Computed values

Calculations on Sr2Au3Al4Si (strontium gold aluminum silicide) (#115) with r2SCAN yield a minimum Au–Al interatomic distance of 2.56 Å, a minimum Al–Si interatomic distance of 2.62 Å and a minimum Sr–Al interatomic distance of 3.37 Å.

Calculations on Y2Rh3CuGe4 (yttrium rhodium copper germanide) (#115) with r2SCAN yield a minimum Rh–Ge interatomic distance of 2.41 Å, a minimum Cu–Ge interatomic distance of 2.47 Å and a minimum Y–Rh interatomic distance of 3.19 Å.

Calculations on LaAu2Ga2 (P4/nmm) with r2SCAN yield a minimum Au–Ga interatomic distance of 2.52 Å and a minimum La–Ga interatomic distance of 3.40 Å.

With r2SCAN, we obtain for Y12Cr5C15 (yttrium chromium carbide) (#189) a nearest-neighbour spacing d(C–C) of 1.34 Å, a minimum Cr–C interatomic distance of 1.80 Å and a minimum Y–C interatomic distance of 2.37 Å.

Calculations on Sc3PdAl3Ge2 (P-62m) with r2SCAN yield a minimum Pd–Al interatomic distance of 2.59 Å, a minimum Al–Ge interatomic distance of 2.60 Å and a minimum Sc–Pd interatomic distance of 2.79 Å.

Calculations on Sr5Ge2P6 (Pbam) with r²SCAN+rVV10 yield a minimum Ge–P interatomic distance of 2.33 Å and a minimum Sr–P interatomic distance of 2.98 Å.

With r²SCAN+rVV10, we obtain for Si2H6S (#60) a minimum Si–H interatomic distance of 1.48 Å and a minimum Si–S interatomic distance of 2.15 Å.

With r2SCAN, we obtain for intermetallic HfPdAuZn (#216) a minimum Hf–Au interatomic distance of 2.79 Å, a minimum Hf–Pd interatomic distance of 2.79 Å and a minimum Pd–Zn interatomic distance of 2.79 Å.

With r²SCAN+rVV10, we obtain for W2MoTe2Se2S2 (#156) a minimum W–S interatomic distance of 2.44 Å, a minimum Mo–Se interatomic distance of 2.53 Å and a minimum W–Te interatomic distance of 2.69 Å.

With r2SCAN, we obtain for caesium tetrafluoroaluminate (#140) a minimum Al–F interatomic distance of 1.75 Å and a minimum Cs–F interatomic distance of 2.77 Å.

Calculations on CsNdHgTe3 (cesium neodymium mercury telluride) (#63) with r²SCAN+rVV10 yield a minimum Hg–Te interatomic distance of 2.80 Å, a minimum Nd–Te interatomic distance of 3.19 Å and a minimum Cs–Te interatomic distance of 3.81 Å.

With r2SCAN, we obtain for Zr2ZnC (R-3m) a minimum Zr–C interatomic distance of 2.31 Å and a minimum Zr–Zn interatomic distance of 2.93 Å.